{"formula": "Cl interstitial in amorphous In-Ga-Zn-O (In:Ga:Zn = 4:1:1)", "case": "at a site where it rests at charge -1 as a chloride ion, with Cl bonded to Zn at 2.47 Å, In at 2.49 Å, In at 2.75 Å, In at 2.96 Å, Fermi level at the conduction band minimum, against ½Cl2", "xc": "HSE", "remark": "a learned potential made the glass; not checked against measurements; one site in one model", "ΔE_f (charge -1) [eV]": 0.05}
{"formula": "K_i in a-SiN:H ([H] = 20 at.%)", "case": "charge 0, mean over cells", "xc": "DD-PBE0 on r²SCAN geometries", "remark": "not checked against measurements; the glass is a bond-switching model; charge or spin leaves the guest in some cells; a lower path may be missing; the guest binds to a flaw of the glass in some cells", "diffusion barrier for 10 Å of travel starting at the global-minimum site [eV]": 2.11}
{"formula": "the reaction CH2C(C)C(CH2)O* → CH2CO* + CH2CC* on Ru(10-11)", "xc": "harmonic transition-state theory on RPBE//rev-vdW-DF2", "log10(k_f/s⁻¹) at 200 °C": 8.7, "log10(k_f/s⁻¹) at 300 °C": 9.6, "log10(k_f/s⁻¹) at 400 °C": 10.2, "log10 k_b (s⁻¹ per site, unit coverages) at 300 °C": 5.8}
{"formula": "two-atom system of uncharged Cu and Sn in free space", "case": "lowest electronic state found, head-on collision, by centre-of-mass energy", "xc": "scalar-relativistic PBE0", "remark": "not checked against measurements", "distance of closest approach at 1 eV [Å]": 1.873, "distance of closest approach at 3 eV [Å]": 1.770, "distance of closest approach at 10 eV [Å]": 1.582, "distance of closest approach at 30 eV [Å]": 1.355, "distance of closest approach at 100 eV [Å]": 1.101, "distance of closest approach at 300 eV [Å]": 0.867}
{"formula": "HBr on Mo(110) with 8.0 preadsorbed N atoms per nm²", "case": "1.12 nm² cell", "xc": "optB88-vdW//rev-vdW-DF2", "remark": "the same calculation in rev-vdW-DF2 missed its lab check on clean surfaces", "adsorbate binding energy (negative = attractive) [eV]": -0.34}
{"formula": "silicon (100)-(2×1) with a single hydrogen on each dimer atom", "case": "etch step (*Si)2(*SiH)SnF + HF(g) + H2O(g) → (*Si)(*SiH)SnF2 + *SiH + H2O(g) (HF breaking the Sn-Si back bond, with H2O as the proton's relay; Sn in place of the reacting Si atom), 1.18 nm² cell", "xc": "RPBE//r²SCAN+rVV10", "remark": "r2SCAN+rVV10 missed its lab check on barriers", "E_a from the adsorbed state [eV]": 1.77, "ΔE_TS (relative to the separated reactants) [eV]": 1.30, "E_a,rev (from the adsorbed products) [eV]": 1.07}
{"formula": "alpha-quartz SiO2", "sg": "P3221, trigonal", "case": "fluorine-boron pair (F_{i}–B_{Si}), charge -1, spin 1/2, about C1 symmetry, nucleus: F with 1 Si at 1.64 Å, part of the defect, 2.36 Å from the atom with the most spin", "xc": "HSE", "remark": "in a test radical the isotropic part was over 25% off the all-electron value", "¹⁹F isotropic hyperfine interaction A_iso [MHz]": 1.38, "b(¹⁹F) in A∥ = a + 2b [MHz]": 8.96}
{"formula": "B_Mo defect 2.4 Å beneath the Si-terminated hexagonal MoSi2(10-11) surface", "case": "B relaxes off the site", "xc": "RPBE on rescaled rev-vdW-DF2 geometries", "remark": "the same calculation in rev-vdW-DF2 missed its lab check on pure metals; metastable, as the impurity lies lower away from the site", "substitution energy E_sub with BH3 gas minus 3/2 H2 as the B reservoir and solid Mo as the Mo reservoir [eV]": 2.98}
{"formula": "In-Zn-O in the amorphous phase (In:Zn at. ratio 1:5)", "case": "Zn atom (neighbours O at 1.92, 1.98 and 2.00 Å; H at 1.71 Å; nearest metal Zn at 2.85 Å; 1.71 Å from the defect) at an O vacancy holding one H (charge +1; as H on metal; the missing O was bonded to 4 Zn; nearest metals Zn at 1.8 Å, Zn at 1.8 Å, Zn at 2.4 Å, Zn at 2.9 Å and Zn at 3.1 Å)", "xc": "HSE06 on r²SCAN geometries", "remark": "such values missed their lab check; a learned potential made the glass", "C_Q (e²qQ/h) of ⁶⁷Zn [MHz]": -10.9, "η_Q": 0.69}
{"formula": "hydrogenated amorphous carbon (a-C:H, 36 at.% H, C96H54 cell)", "case": "reaction C=C + H2O → C(OH)-CH of one molecule with one C=C bond, at one 1.34 Å bond picked for a low transition state, with the attacked C bonded to 3 C, and the double bond's other C to 1 H and 2 C at angles of 116° and 128° to the bond, before the molecule comes", "xc": "r²SCAN+rVV10", "remark": "the glass is a bond-switching model", "q_Bader(attacked C) [e]": -0.13, "Bader charge of the double bond's other C [e]": 0.02}
{"formula": "TiO2/SiO2 superlattice (rutile phase, (001) stacking)", "case": "1 and 1 cation planes in turn, stress-free, space group Cmmm, the ideal rutile cell's axes a ≤ b", "xc": "GGA-PBEsol", "remark": "not checked against measurements", "lattice constant a [Å]": 4.431, "unit cell parameter b [Å]": 4.431, "length of lattice vector c [Å]": 2.783, "unit-cell volume per formula unit (V/Z) [Å3]": 27.32, "largest departure of a unit-cell angle from 90° [deg]": 0.5}
{"formula": "non-crystalline In–Ga–Zn oxide with [In]:[Ga]:[Zn] = 2:1:2", "case": "In atom (neighbours O at 2.08, 2.13, 2.19, 2.26, 2.28 and 2.29 Å; nearest metal Ga at 3.00 Å; 3.1 Å from the defect) at interstitial H (charge +1; as a hydroxyl; nearest metals Ga at 2.3 Å, Ga at 2.3 Å, Zn at 2.7 Å, In at 2.8 Å and Zn at 3.0 Å)", "xc": "r²SCAN", "remark": "not checked against measurements; a learned potential made the glass; without the cell's charged background, about 0.2 eV higher per unit of positive charge; with the core hole its sign may differ", "In 1s BE shift (initial state only) vs. mean In BE of the defect-free film [eV]": -0.08, "initial-state contribution to the In 1s binding energy shift, referenced to the same atom with no defect present [eV]": 0.31}
{"formula": "reaction Rh(CH2CHCH2)3* → Rh(CH2CHCH2)2* + CH2CHCH2* on Si-terminated MnP-type RhSi(011) (axes b < a < c)", "xc": "harmonic transition-state theory on optB88-vdW//rev-vdW-DF2", "remark": "the same calculation in rev-vdW-DF2 missed its lab check on barriers; no saddle, and the path may rise further", "log10(k_f/s⁻¹) at 200 °C": 10.1, "log10(k_f/s⁻¹) at 300 °C": 10.6, "log10(k_f/s⁻¹) at 400 °C": 10.9, "log10 k_b (s⁻¹ per site, unit coverages) at 300 °C": -7.8, "log₁₀ of the surface reaction probability per collision from the gas phase at 300 °C": 0.0}
{"formula": "two-atom system of uncharged Cu and La in free space", "case": "lowest electronic state found, relative to the separate atoms", "xc": "scalar-relativistic Hartree-Fock", "remark": "not checked against measurements", "interaction energy ΔE_int at 0.3 Å [eV]": 9730.1, "interaction energy ΔE_int at 0.35 Å [eV]": 6550.3, "interaction energy ΔE_int at 0.4 Å [eV]": 4574.5, "interaction energy ΔE_int at 0.45 Å [eV]": 3202.2, "interaction energy ΔE_int at 0.5 Å [eV]": 2291.5, "interaction energy ΔE_int at 0.6 Å [eV]": 1267.6}
{"formula": "ScAl7N8", "sg": "Cm", "case": "interstitial As, an ordered alloy", "xc": "r²SCAN with HSE06 band edges", "remark": "a lower state may be missing; the guest may have taken a host atom's site", "lower end of the stable charge-state range [e]": -3}
{"formula": "substitutional Ag (Si site) at the (110) twin boundary of NiSi in the MnP structure", "case": "1.47 solute atoms per nm²", "xc": "LAK + Landauer transport", "remark": "the same calculation in r2SCAN missed its lab check on pure metals' clean boundaries; may not be converged", "additional specific resistance due to the solute [fΩ m²]": 0.19, "Sharvin-corrected specific resistance [fΩ m²]": 1.38, "mean electron reflection probability [%]": 45.2, "Landauer conductance per unit area [×10¹⁵ S/m²]": 0.3284}
{"formula": "the reaction Ni(CH2CHCH2)* → Ni(CH2CCH2)* + H* on Ni-terminated δ-Ni2Si(100) (axes b < a < c)", "xc": "r²SCAN+rVV10//rev-vdW-DF2", "remark": "the same calculation in rev-vdW-DF2 missed its lab check; the barrier may be too low, as DFT didn't follow the whole path", "activation barrier relative to the adsorbed reactant [eV]": 1.09}
{"formula": "gaseous IrI3", "xc": "PBE0-D3(BJ)", "remark": "a ground state's spin is unsure", "dipole moment [D]": 0.39, "HOMO level [eV]": -6.78, "calculated energy difference between the LUMO and the HOMO [eV]": 2.33, "ZPVE [kJ/mol]": 4.8, "entropy at 298 K and standard pressure [J/(mol K)]": 401, "strongest IR band position (harmonic) [cm-1]": 239}
{"formula": "clean Al(110) surface after uptake of 26.7 F atoms/nm²", "case": "0.90 nm² cell", "xc": "r²SCAN+rVV10", "remark": "a rebuilt layer, which a real surface needn't reach", "mean F-Al bond length for added F bonded to 2 Al [Å]": 1.827}
{"formula": "atomic carbon on the Si-terminated (011) face of IrSi (axes b < a < c)", "case": "1.57 nm² cell", "xc": "r²SCAN+rVV10//rev-vdW-DF2", "remark": "not checked against measurements; the surface itself rearranges; at best metastable in rev-vdW-DF2", "average formation energy per adsorbate with respect to CH4 and H2 gases, 10.2 adsorbates/nm² [eV]": 3.15, "average formation energy per adsorbate with respect to CH4 and H2 gases, 10.8 adsorbates/nm² [eV]": 3.16, "average formation energy per adsorbate with respect to CH4 and H2 gases, 11.4 adsorbates/nm² [eV]": 3.22}
{"formula": "AlMe3 adsorbed on bare α-Al2O3(0001)", "case": "coverage 0.73 per nm², reacted: split into AlCH3 (on O) and 2 × CH3 (on Al), 2 Al-C bonds opened", "xc": "ωB97M-V//r²SCAN+rVV10", "remark": "not checked against measurements; counts from the monomer, though the vapour can be largely dimers; other products may be lower", "reaction energy for chemisorption from the gas, with reaction at the surface (negative = exothermic) [eV]": -4.40}
{"formula": "Co1 Si2", "sg": "Fm-3m, cubic", "case": "substrate-free layer, 3.07 nm thick, parallel to the (111) plane, 30 atomic layers, both faces Si-terminated and cut 0.77 Å above the next Co layer, 300 K, current along [10-1]", "xc": "PBEsol on rescaled r²SCAN geometries", "remark": "not checked against measurements", "conductance per unit width in the ballistic limit (Fermi energy shifted by -0.2 eV) [G₀/nm]": 31.3, "conductance per unit width in the ballistic limit (Fermi energy shifted by -0.1 eV) [G₀/nm]": 30.5, "conductance per unit width in the ballistic limit (Fermi energy shifted by +0.1 eV) [G₀/nm]": 28.3, "conductance per unit width in the ballistic limit (Fermi energy shifted by +0.2 eV) [G₀/nm]": 26.0}
{"formula": "clean (110) facet of W", "case": "reaction Hf(NEtMe)4 → C12H31HfN4* + H* (by C-H scission; Hf(NEtMe)4 = tetrakis(ethylmethylamido)hafnium) at a full inhibitor layer of butylphosphonic acid (bound by BuPO3H2 → PC4H10O3* + ½ H2; 5.4 per nm²), less one molecule per cell,, 1.48 nm² cell, gas at 10 Pa", "xc": "transition-state theory on r²SCAN+rVV10", "remark": "not checked against measurements; a higher saddle may lie on the way; an unconfirmed saddle; assumes that the H is carried off; the reference layer relaxed to a lower form; with estimated vibrations", "log10 of the net rate per site in s⁻¹ at 150 °C, ignoring competing reactions": -27.0, "log10 of the net rate per site in s⁻¹ at 250 °C, ignoring competing reactions": -23.3, "log10 of the net rate per site in s⁻¹ at 350 °C, ignoring competing reactions": -20.7}
{"formula": "N-decorated O vacancy near the interface of amorphous Al2O3 on amorphous InGaZn4O7", "case": "5.2 Å into the amorphous Al2O3 from interface 1", "xc": "HISS", "remark": "one site in one model; shallow levels aren't counted", "stable charge state q at E_F = E_V (amorphous InGaZn4O7) [e]": 1, "stable charge state at the CBM of amorphous InGaZn4O7 [e]": -1}